Calculated properties

compound  space group  system  functional  result
MoZn3  P63/mmc  (0001) slab, 15.5 Å thick film  SG4  E_vac − E_F 4.39 eV
V3C2  Cmcm  -  r2SCAN+rVV10  heat of formation -0.65 eV/atom